Computed values

elementary step AlBr3* + * → AlBr2* + Br* on Mo(110) / rev-vdW-DF2 (remark: this method missed its lab check; the barrier may be too low, as DFT didn't follow the whole path; no saddle, as the path falls straight to the products; a reactant or product has no intact minimum) / maximum energy along the proposed reaction path, relative to the gas-phase reactant -2.86 eV
reaction Al(CH3)3* → Al(CH3)2* + CH3* on Al/Ni-terminated NiAl(110) precovered with 8.5 CO per nm², surface cell area 0.94 nm² / optB88-vdW//rev-vdW-DF2 (remark: the same calculation in rev-vdW-DF2 missed its lab check on clean surfaces' barriers; the barrier may be far too high, as the top wasn't joined to the reactant; any barrier to entering the layer is left out; no saddle, as the path falls straight to the products) / maximum energy along the proposed reaction path, relative to the gas-phase reactant -0.30 eV
reaction HCl* → Cl* + H* on N-terminated ε-TaN(10-11) / rev-vdW-DF2 (remark: this method missed its lab check; no saddle, as the path falls straight to the products; a reactant or product has no intact minimum) / maximum energy along the proposed reaction path, relative to the gas-phase reactant -0.92 eV
the reaction C2H2* → 2 CH* on Rh(111) precovered with 4.0 C per nm², 1.01 nm² cell / RPBE//rev-vdW-DF2 (remark: the barrier may be far too high, as the top wasn't joined to the reactant; any barrier to entering the layer is left out; no saddle, as the path falls straight to the products) / maximum energy along the proposed reaction path, relative to the gas-phase reactant -1.05 eV
SiH2N(C(CH3)(NCH3))(CH3)* + H* formation from SiH3N(C(CH3)(NCH3))(CH3)* on a (111)-oriented Ir surface / RPBE//rev-vdW-DF2 (remark: it probably has a faster way to split; no saddle, as the path falls straight to the products; a reactant or product has no intact minimum; further bonds break past the saddle) / maximum energy along the proposed reaction path, relative to the gas-phase reactant -1.42 eV
elementary step Al(C2H5)3* → Al(C2H5)2* + C2H5* over the Al termination of RuAl(100) covered by an additional 14.9 Al atoms per nm², surface cell area 1.07 nm² / RPBE//rev-vdW-DF2 (remark: the layer is metastable; no saddle, as the path falls straight to the products; the top lies below the separated reactants or products) / maximum energy along the proposed reaction path, relative to the gas-phase reactant -0.14 eV
O2(a) → 2 O(a) on PtSi(011) (Si termination, b < a < c) / RPBE//rev-vdW-DF2 (remark: it probably has a faster way to split; no saddle, as the path falls straight to the products; a reactant or product has no intact minimum) / maximum energy along the proposed reaction path, relative to the gas-phase reactant -2.18 eV
elementary step O3* + * → O2* + O* on Ru(10-11) / RPBE//rev-vdW-DF2 (remark: it probably has a faster way to split; no saddle, as the path falls straight to the products; a reactant or product has no intact minimum) / maximum energy along the proposed reaction path, relative to the gas-phase reactant -3.21 eV